Simulation summary

When diffusion of the pair of substitutional Cl and a vacancy on Ni sites along the Σ5 (210)[001] symmetric tilt grain boundary in CsCl-type NiAl is calculated with DFT (PBEsol) (remark: not checked against measurements), the segregation energy referenced to the identical defect in bulk NiAl (negative values favor segregation) is -1.65 eV.